Calculated properties

Q: What does SevenNet-0 (machine-learned potential) give for Au3CuSn4 in Pmma, orthorhombic (+3% [001] uniaxial strain)?
A: The cell volume per atom is 23 Å³/atom.

Q: What does DFT-LDA give for Al8Ni4Y in I4/mmm, tetragonal (remark: doubtful: it includes the strain energy of another functional's geometry)?
A: The E_form is -0.6 eV/atom.

Task: estimate the PET-OMat-S (machine-learned potential) result for ordered Zn0.5Mg0.5GaGe in P3m1, trigonal.
Answer: cell volume per atom 20 Å³/atom

Q: What does DFT (r2SCAN) give for hcp Sn in P63/mmc?
A: The N(E) within ~0.2 eV of E_F is 0.491 states/eV per atom, the ⟨v_F⟩ is 12.99 10⁵ m/s and the ΔE vs. the cubic diamond phase is 243.4 meV per atom.

Task: estimate the DFT (PBEsol) result for BiScO3 in Pm-3m (remark: doubtful: it includes the strain energy of another functional's geometry).
Answer: E_form -2.1 eV/atom

Q: What does DFT (r2SCAN) give for ordered Zr5Al0.5Ga0.5Pb3 in P-31m, trigonal (in the Zr10AlGaSn6 lattice)?
A: The mean nearest-neighbour (NN) spacing is 2.864 Å and the mean distance d_avg of the 9 nearest atoms from the Pb site is 3.062 Å.

Task: estimate the PET-OMat-S (machine-learned potential) result for Hf3SnO8 in P-4m2 (at 12 GPa).
Answer: cell volume per atom 11 Å³/atom

Q: What does DFT (PBE) give for Cr4Ge6Ir7 in Im-3m, cubic?
A: The E_form is -0.2 eV/atom.